Calculated properties

N on O's site with added F near the interface of amorphous Al2O3 on amorphous InGaZnO4, 2.5 Å into the amorphous InGaZnO4 from interface 1 by TASK (remark: one site in one model; shallow levels aren't counted; includes a wider rearrangement of the stack) -> stable charge state q at EF = EV (amorphous InGaZnO4) 2 e, stable defect charge for the Fermi level at the bottom of the conduction band of amorphous InGaZnO4 -2 e
O vacancy near the amorphous SiO2/amorphous InGaZnO4 interface (model 2), 5.7 Å into the amorphous SiO2 from interface 2, at a site bonded to 2 Si by HSE (remark: one site in one model; shallow levels aren't counted) -> stable charge state q at EF = EV (amorphous InGaZnO4) 2 e, stable defect charge for the Fermi level at the bottom of the conduction band of amorphous InGaZnO4 0.00 e